Simulation summary

Crystal; Symmetry; Functional; Result
γ′-tetracobalt nitride; -; DFT (LDA); net spin moment 1.21 Bohr magnetons per atom
monoclinic Zn₂MgRbKSe₄; Cm; DFT (PBEsol); formation energy per atom -1.00 eV/atom
hexagonal CsY₂RbS₄; P6̄m2; PET-OMAD-S (machine-learned potential); minimum optical phonon frequency ω_min at the Γ point (imaginary modes negative) 48.78 cm^-1
tetragonal OsYGe₃; I4mm; rev-vdW-DF2; minimum optical phonon frequency ω_min at the Γ point (imaginary modes negative) 82.44 cm^-1